Calculated properties

Compound & Symmetry & Functional & Result \\
\hline
AcCl4Eu & C2/c, No. 15 & r²SCAN+rVV10 & theoretical energy gap 0.0 eV \\
C17H14N2O4 & P-1, No. 2 & HSE06 hybrid DFT & theoretical energy gap 3.1 eV \\
Co3P4Y2 & P-4m2, No. 115 & r2SCAN meta-GGA & mean Y Bader volume 13.8 Å3; mean Co Bader volume 11.7 Å3; mean P Bader volume 17.8 Å3 \\
Bi3Cl4LaO4 & Amm2, No. 38 & r2SCAN meta-GGA & principal component of the electric field gradient at the lanthanum site -3.59 ×10²¹ V/m²; electric field gradient asymmetry η at the lanthanum nucleus 0.35; La NQCC (absolute value) 17.9 MHz; maximum lanthanum nuclear quadrupole resonance (NQR) frequency 3.79 MHz \\
SrIn2Ga2 & I4/mmm & r2SCAN meta-GGA & interband ε_2 at 3 eV 17; interband ε_2 at 5 eV 4.0 \\
Ir2La3Si4 & C2/m, No. 12 & r2SCAN meta-GGA & unscreened Drude plasma frequency ħω_p 3.23 eV; minimum Drude plasma frequency over polarization directions 2.18 eV; lowest plasmon energy 14.51 eV; solar absorptivity of the opaque material 49 %; daylight transmittance of a 10 nm film 33 %; spectral extent of optical hyperbolicity 0.00 eV \\
scheelite-type KO4Tc & - & r2SCAN meta-GGA & bulk modulus K 25 GPa \\
AgGa4Pt3Sr2 & P-4m2, No. 115 & r2SCAN meta-GGA & bulk modulus K 97 GPa \\